Computed values

Compound; Symmetry; Functional; Magnetization [T]; Spin polarization P at the Fermi energy [%]
La2Rh4Bi3Sb; #115; r2SCAN; 0.048; 1